Simulation summary

r2SCAN+U predicts that NiCs₃O₃ in P-1, #2 has a bulk modulus of 23 GPa.
r2SCAN meta-GGA predicts that TaNi2Zn in Fm-3m has a computed band gap of 0.00 eV.